First-principles data

compound & space group & case & functional & remark & result \\
\hline
CaCuAl & P-6m2 & - & HSE & - & density of states within about 0.2 eV of the Fermi energy 0.509 states/eV per atom; average v$_F$ 7.744 10⁵ m/s \\
K4 Pd1 Pt1 S4 & #8 & - & PET-OMAD-S (machine-learned potential) & - & G$_H$ 14.62 GPa; VRH Young's modulus 38.54 GPa; largest normal-mode wavenumber at the simulation cell's Brillouin-zone center 343.6 cm^-1; energy relative to the composition-weighted average of K$_2$PtS$_2$ and K$_2$PdS$_2$ in their Cmc21 forms -0.363 meV atom⁻¹; ν$_{VRH}$ 0.318; v$_L$ (polycrystal) 3.701 km s⁻¹ \\
Br1 Cl1 I2 Sr2 & #8 & - & r2SCAN+rVV10 & - & largest normal-mode wavenumber at the simulation cell's Brillouin-zone center 178.4 cm^-1 \\
Ge3 Pb1 & #166 & - & MACE-MPA-0 (machine-learned potential) & - & mean atomic volume 27.7 A^3/atom \\
Al4 Rh3 Ru1 & #47 & - & GGA-PBEsol & - & formation energy per atom -1.02 eV/atom \\
Ga5 N4 P1 & #44 & - & HSE & doubtful & orientationally averaged effective hole mass (harmonic average) 0.340 m_e \\
SnZrSe3Te & P3m1 & - & r2SCAN+rVV10 & - & wavenumber of the lowest-lying optical phonon at the Brillouin zone centre (negative if imaginary) 22.69 cm^-1 \\
Cd2AsI & I-42d & - & HSE & - & mean atomic volume 34.4 A^3/atom \\
Cl5 Fr2 O1 W1 & #107 & at a pressure of 8 GPa & r²SCAN & - & relative volume change -24.68 % \\
Pb3 S4 Se1 Sn2 & #160 & under biaxial strain of +0.8% in the (0001) plane & r²SCAN & - & lattice parameter a 4.236 angstrom; crystal density 6.676 g/cm^3; mean nearest-neighbour distance 2.961 angstrom; shortest S–X distance (X in the first shell) 2.928 angstrom; first-shell S bond distance (max.) 2.997 angstrom; strain perpendicular to the (0001) plane -0.673 % \\
K1 Rb1 S1 & #216 & - & DD-RSH-CAM & - & calculated minimum vertical band gap 4.782 eV \\
Hf1 S2 Sn1 Te2 & #156 & - & TM & - & density of states within about 0.2 eV of the Fermi energy 0.519 states/eV per atom \\
Li1 Sc1 Te2 & #156 & - & GGA-PBEsol & - & wavenumber of the lowest-lying optical phonon at the Brillouin zone centre (negative if imaginary) 79.53 cm^-1 \\
Pb1 S2 Se1 Sn2 & #36 & - & r²SCAN & - & wavenumber of the lowest-lying optical phonon at the Brillouin zone centre (negative if imaginary) 30.43 cm^-1 \\
O2 S1 Sn2 & #8 & - & r2SCAN+rVV10 & - & mean separation ⟨d⟩ between oxygen and its 3 closest neighbors 2.113 angstrom; mean separation ⟨d⟩ between sulfur and its 3 closest neighbors 2.537 angstrom \\
Cr1 Hf2 In1 & #123 & - & PET-OMat-S (machine-learned potential) & - & wavenumber of the lowest-lying optical phonon at the Brillouin zone centre (negative if imaginary) 75.07 cm^-1 \\
CsCl-type RhZn & - & - & GGA-PBEsol & - & λ$_{ep}$ 0.194; electronic mean free path ℓ at 300 K 16.33 nm \\
BeAuVO4 & I-4 & - & LDA+U & - & calculated minimum vertical band gap 1.180 eV \\
MoSi2-type Cr$_2$Al & - & - & PET-OMat-S (machine-learned potential) & without LO-TO splitting & top zone-centre optical mode 369 cm^-1 \\
FrLiCdTeSe & C2221 & - & DSH & - & calculated minimum vertical band gap 2.985 eV \\
Li3 Nb1 S3 Te1 & #160 & under biaxial strain of +1% in the (0001) plane & GGA-PBEsol & - & mean atomic volume 28.8 A^3/atom \\
Ir1 Si1 Ta1 & #216 & - & DFT-LDA & doubtful & ⟨ε$_∞$⟩ 18.11; long-wavelength index of refraction (isotropic average) 4.255 \\
LaAl & I4/mmm & - & GGA-PBEsol & - & electrical resistivity at 300 K 88.7 μΩ-cm \\
In2 Ir1 Mg4 Ni1 & #187 & - & HSE12s & - & density of states within about 0.2 eV of the Fermi energy 0.446 states/eV per atom \\